Calculated properties

Calculations on CO2 (P42/mnm) (at 1.5 GPa) with rVV10 (remark: doubtful) yield a harmonic mean of the directional hole effective masses of 2.469 m_e. With Stillinger-Weber (force field), we obtain for ordered Hg$_{0.2}$Zn$_{0.8}$S$_{0.4}$Te$_{0.6}$ (R3m) a V/N of 25.7 Å³ per atom. Calculations on HgSn$_{2}$Pb$_{3}$Te$_{6}$ (C2/m) with hybrid DFT (HSE06) yield a Debye temperature Θ$_{D}$ from the average sound velocity of 154.2 K. With r2SCAN+SOC, we obtain for V$_{2}$KS$_{2}$O (P4/mmm) a magnetic moment of 0.00 μB per atom. Calculations on SrCaLa2Ag2Se6 (Pm) with r2SCAN0 yield a calculated electronic band gap of 2.89 eV. Calculations on Cu5Hg (Cmmm) with DFT (r2SCAN) yield a bulk modulus K of 141 GPa. With DFT (r2SCAN), we obtain for Co4Au5 (I4/mmm) (spins ferromagnetic) a density of states within about 0.4 eV of the Fermi energy of 0.729 states/eV per atom, a spin polarization near the Fermi level of -66.35 % and a maximum spin magnetic moment on a single atom of 2.102 Bohr magnetons. Calculations on GdNbO4 (I41/a) with PET-OMat-S (machine-learned potential) yield a V/N of 13.2 Å³ per atom. Calculations on BaSbTe2F (C2/m) with r2SCAN+D3(BJ) yield a lattice parameter along the a axis of 6.342 angstrom, a unit-cell edge length b of 6.221 angstrom, a unit cell dimension c of 15.75 angstrom, a volumetric mass density of 5.703 g/cm3, a mean nearest-neighbour distance of 2.733 angstrom and a lattice angle β of the conventional cell of 91.90 °. Calculations on CS2 (Cmce) (at 2 GPa) with HSE06+D3 yield a m$_{e}$* of 0.76 m_e. Calculations on AgFe2GaTe4 (C2) with DFT (PBEsol) yield a volumetric mass density of 6.031 g/cm3 and a mean nearest-neighbour distance of 2.575 angstrom. Calculations on Sc$_{2}$YAs$_{3}$ (I4/mmm) with vdW-DF3-opt1 yield a density of states within about 0.2 eV of the Fermi energy of 0.125 states/eV per atom.